DFT results

α-germanium nitride, +4.5% biaxial strain in the (0001) plane; PET-MAD-S 1.6 (machine-learned potential); strain energy E<sub>s</sub> 54.04 meV/atom; average of the two in-plane principal stresses (tension taken as positive) 14.79 GPa
monoclinic C<sub>2</sub>N<sub>3</sub>Nb<sub>4</sub>V [Cm], -3% biaxial strain in the (001) plane; DFT (PBE); density of states within about 0.2 eV of the Fermi energy 0.456 states/eV per atom
orthorhombic BrCl<sub>3</sub>Li<sub>4</sub> [Cmmm], -3% uniaxial strain along [100]; DFT (PBE); cell length a 7.189 Å; cell parameter along the b axis 10.60 Å; lattice parameter c 3.719 Å; ρ 2.509 g/cc; mean NN distance 2.574 Å; minimum first-shell distance around Cl 2.538 Å
orthorhombic GeO<sub>4</sub>Si [Cmmm], +1% biaxial strain in the (100) plane; DFT (PBE); strain energy E<sub>s</sub> 3.142 meV/atom; average of the two in-plane principal stresses (tension taken as positive) 6.052 GPa
S<sub>3</sub>Se<sub>3</sub>Zr<sub>2</sub>, 2D sheet; DFT-LDA (remark: doubtful); EA 5.00 eV
tetragonal CNNbTa [P4/mmm], -1.2% biaxial strain in the (001) plane; r2SCAN meta-GGA; out-of-plane strain normal to (001) 0.517 %
Li2NaAs [Fm-3m]; DFT-LDA; ρ 3.019 g/cc; mean NN distance 2.713 Å; cell length a 6.265 Å; average distance from the As site to its 8 nearest neighbors 2.713 Å
InGaSeTe [R3m], -3% biaxial strain in the (0001) plane; PBE+D3(BJ); out-of-plane strain normal to (0001) 2.032 %
orthorhombic C<sub>2</sub>Ge<sub>2</sub>PbSi<sub>3</sub> [Cmm2], -3% uniaxial strain along [001]; r2SCAN+rVV10; density of states within about 0.2 eV of the Fermi energy 0.254 states/eV per atom
trigonal Fe<sub>8</sub>Hf<sub>3</sub>Nb [P3m1]; WC; theoretical band gap 0.00 eV
orthorhombic NbO<sub>8</sub>Ti<sub>2</sub>Zr [Imm2]; LAK; net spin moment 0.08 μB/atom
monoclinic GeSiTa [Cm]; r2SCAN meta-GGA; density of states within about 0.2 eV of the Fermi energy 0.243 states/eV per atom
Na2NBr [P-6m2]; rev-vdW-DF2; density of states within about 0.2 eV of the Fermi energy 0.298 states/eV per atom
trigonal S<sub>10</sub>Sn<sub>4</sub>Ta [P-3m1]; rVV10; ρ 4.726 g/cc; mean NN distance 2.594 Å; cell length a 3.674 Å; lattice parameter c 29.35 Å; average distance from the Ta site to its 6 nearest neighbors 2.552 Å
tetragonal Pt<sub>3</sub>W [I4/mmm], -2.25% biaxial strain in the (001) plane; DFT (PBE); density of states within about 0.2 eV of the Fermi energy 0.605 states/eV per atom; Fermi velocity averaged over the Fermi surface 4.992 10⁵ m/s; strain energy E<sub>s</sub> 18.85 meV/atom; average of the two in-plane principal stresses (tension taken as positive) -9.384 GPa
In2O3 [C2/m], +1% biaxial strain in the (100) plane; r2SCAN meta-GGA; cell length a 12.03 Å; cell parameter along the b axis 3.346 Å; lattice parameter c 6.945 Å; ρ 6.874 g/cc; mean NN distance 2.096 Å; minimum first-shell distance around In 2.058 Å [expt.: unstrained In2O3 (cubic, Ia-3): density 7.18 g/cm³ (298 K)]